InGaSSe (space group P3m1), +1.2% biaxial strain in the (0001) plane
functional: MACE-MPA-0+D3(BJ) (machine-learned potential)
lowest optical phonon frequency at Γ (imaginary shown as negative): 20.13 cm-1

Hf2AlTiC4 (space group Pmmm, #47)
functional: DFT-LDA
V/N: 11.0 Å^3/atom

HgPbAsBi (space group R3m)
functional: DFT-LDA
near-Fermi-level density of states (DOS, window half-width ≈ 0.2 eV): 0.495 states/eV per atom
average electron speed at the Fermi level: 4.174 10⁵ m/s

Ti2VTa2C5 (space group R-3m), +3% biaxial strain in the (0001) plane, other dimensions held
functional: PET-OMAD-S (machine-learned potential)
strain energy: 34.33 meV atom⁻¹
avg. in-plane stress (+ = tension): 17.22 GPa

Cs2TlNiF6 (space group Fm-3m, #225)
functional: GGA-PBEsol
lowest optical phonon frequency at Γ (imaginary shown as negative): 68.64 cm-1

TiSi2TaC4 (space group P3m1, #156), +0.8% biaxial strain in the (11-20) plane
functional: BLYP
near-Fermi-level density of states (DOS, window half-width ≈ 0.2 eV): 0.304 states/eV per atom

CdSnO3 (space group C2/m), +0.8% biaxial strain in the (100) plane
functional: GGA-PBEsol
m_e*: 0.20 mₑ

half-Heusler VFeSb
functional: WC
polycrystalline Poisson's ratio ν (Hill average): 0.342
longitudinal sound speed in the polycrystalline material: 5.696 km/s
shear sound speed (polycrystalline): 2.793 km/s
elastic Debye temperature θ_D: 373.0 K